r2SCAN+rVV10 gives FrYbMnSe₃ (space group Cmcm, orthorhombic) a saturation magnetisation μ_0M_s of 0.25 T and a Fermi-level spin polarization of 100 %.
r2SCAN+rVV10 predicts that ScPaTe4 (space group P2/m) has a CBM effective mass of 8.00 m_e.